Simulation summary

According to MS2, wurtzite AlN has a hole conductivity effective mass (directional harmonic mean) of 0.682 m₀.

At the vdW-DF-C09 level, ZrMo2O8 (P-3m1) (+2% uniaxial strain along [1-100], other dimensions held) (remark: doubtful) shows a hole conductivity effective mass (directional harmonic mean) of 4.401 m₀.